Calculations on a (110) film of Zr4N (about 11 Å thick) with DFT-PBEsol yield a N(E) within ~0.2 eV of EF of 0.972 states/eV per atom.
With PET-MAD-S 1.6 (machine-learned potential), we obtain for Sc2RuZn2 in I4/mmm (remark: doubtful: it relaxed to a cell whose proportions differ from the given one's by over 8%) an elastic constant C44 of 46.41 GPa, a Poisson's ratio (Voigt–Reuss–Hill average) of 0.293, a longitudinal sound speed in the polycrystalline material of 4.970 km s⁻¹, a transverse sound velocity vt of the polycrystalline aggregate of 2.687 km s⁻¹ and a ΘD (elastic) of 349.1 K.
With DFT-HSE06, we obtain for the (11-20) face of ordered In0.5Al0.5P0.25As0.75 in P3m1 (t_film = 8.2 Å) an electron affinity of 3.47 eV.
Calculations on the (110) face of alpha-Fe (t_film = 7.9 Å) with DFT (LDA) yield a N(E) within ~0.2 eV of EF of 1.263 states/eV per atom, a degree of spin polarisation around EF of 21.82 %, a max. atomic spin moment ms of 2.190 μB, a magnetocrystalline anisotropy energy (MAE, easy axis positive) of 0.117 meV atom⁻¹, an E_MCA/A of the film (> 0 for easy axis) of 1.402 mJ/m² and an orbital magnetic moment of the most magnetic element of 0.044 μB.
Calculations on CsRbO2Cl in Cm with DFT-PBEsol yield a volume of 28.4 Å3/atom.
With HISS, we obtain for the (100) face of TaMo in C2/m (t_film = 11.9 Å) a work function Φ of 3.89 eV.
Calculations on substitutional Sb on the Se site (Sb_Se) (site 3 of 4) in 4H(a)-TaSe2 (substitution level 1/24) with r2SCAN+D3(BJ) yield a length of lattice vector a of 3.453 Å, a lattice parameter c of 25.51 Å, an average distance from the impurity site to the 3 nearest atoms of 2.802 Å and a ΔV_atom/V_atom of -0.123 %.
With mBEEF, we obtain for a neutral interstitial N atom (N_i) in Ba2GaBi5 in I4mm (simulation box of 32 atoms) a N(E) within ~0.4 eV of EF of 0.457 states/eV per atom.